{"compound": "MgCd4SeS4", "space_group": "I-4", "method": "DFT (r2SCAN)", "directionally averaged hole effective mass (harmonic mean) [m0]": 0.429, "highest zone-center phonon frequency of the computed cell [1/cm]": 335.4, "energy of mixing ΔE_mix (reference states: MgCd4S5 and MgCd4Se5, both in space group I-4) [meV/atom]": -2.136}
{"compound": "Mg5OTe4", "space_group": "I-4m2, #119", "method": "DFT (r2SCAN)", "remark": "doubtful", "directionally averaged hole effective mass (harmonic mean) [m0]": 0.655}
{"compound": "Sr5TeS3Se", "space_group": "Cm, #8", "method": "DFT (PBEsol)", "directionally averaged hole effective mass (harmonic mean) [m0]": 0.479, "G_VRH [GPa]": 29.85, "aggregate Young's modulus Y (VRH) [GPa]": 73.74, "highest zone-center phonon frequency of the computed cell [1/cm]": 221.7, "energy of mixing ΔE_mix (reference states: Sr5S4Se and Sr5Te4Se, both in space group C2/m) [meV/atom]": 24.91, "VRH Poisson's ratio": 0.235}
{"compound": "ScAsSe3", "space_group": "P21/m, #11", "method": "DFT (r2SCAN)", "directionally averaged hole effective mass (harmonic mean) [m0]": 0.372}
{"compound": "Cs3RbTe2", "space_group": "P-4m2, #115", "method": "r2SCAN+D3(BJ)", "directionally averaged hole effective mass (harmonic mean) [m0]": 1.988}
{"compound": "CsRbH2Cl4", "space_group": "I422, #97", "method": "DFT (r2SCAN)", "remark": "doubtful", "directionally averaged hole effective mass (harmonic mean) [m0]": 1.556}
{"compound": "In4PAs3", "space_group": "P3m1, #156", "method": "DFT (r2SCAN)", "directionally averaged hole effective mass (harmonic mean) [m0]": 0.073}
{"compound": "Cs4Li4Te3S", "space_group": "I4mm, #107", "method": "DFT (PBEsol)", "directionally averaged hole effective mass (harmonic mean) [m0]": 0.789, "G_VRH [GPa]": 10.21, "aggregate Young's modulus Y (VRH) [GPa]": 25.29, "elastic constant C11 [GPa]": 39.78, "elastic constant C12 [GPa]": 0.87}
{"compound": "CaMg2PAs", "space_group": "P3m1", "method": "DFT (PBEsol)", "directionally averaged hole effective mass (harmonic mean) [m0]": 0.291, "G_VRH [GPa]": 40.55, "aggregate Young's modulus Y (VRH) [GPa]": 98.23, "elastic constant C11 [GPa]": 114.2, "elastic constant C12 [GPa]": 38.38}
{"compound": "InGa2Al2Sb5", "space_group": "Imm2", "method": "DFT (r2SCAN)", "directionally averaged hole effective mass (harmonic mean) [m0]": 0.126, "G_VRH [GPa]": 30.68, "aggregate Young's modulus Y (VRH) [GPa]": 76.87, "VRH Poisson's ratio": 0.253, "theoretical Vickers hardness (Hv, empirical model) [GPa]": 4.633}
{"compound": "Al3P2As", "space_group": "Imm2, #44", "method": "PBEsol+D3(BJ)", "directionally averaged hole effective mass (harmonic mean) [m0]": 0.341}
{"compound": "BeZn5S3Te3", "space_group": "P3m1, #156", "method": "DFT (r2SCAN)", "directionally averaged hole effective mass (harmonic mean) [m0]": 0.329}
{"compound": "K2TlInCl8", "space_group": "I-4", "method": "DFT (r2SCAN)", "remark": "doubtful", "directionally averaged hole effective mass (harmonic mean) [m0]": 2.727}
{"compound": "B2NP", "space_group": "R3m, #160", "method": "TPSS", "remark": "doubtful: the gap is so narrow that the bands may be inverted", "directionally averaged hole effective mass (harmonic mean) [m0]": 0.300}
{"compound": "Ba4BiSbO8", "space_group": "Cmmm", "method": "DFT (PBEsol)", "directionally averaged hole effective mass (harmonic mean) [m0]": 0.998}
{"compound": "Bi8Te9S3", "space_group": "Pm", "method": "rVV10", "directionally averaged hole effective mass (harmonic mean) [m0]": 0.274, "highest zone-center phonon frequency of the computed cell [1/cm]": 222.4, "energy of mixing ΔE_mix (reference states: Bi2S3 and Bi2Te3, both in space group Pnma) [meV/atom]": 24.78}